Rb2RaH4 (I-42d, #122) was studied in r2SCAN, where its atomic volume equals 22.6 Å³/atom.
SmNiGe (P4/nmm) was studied in r2SCAN, where its atomic volume equals 19.2 Å³/atom.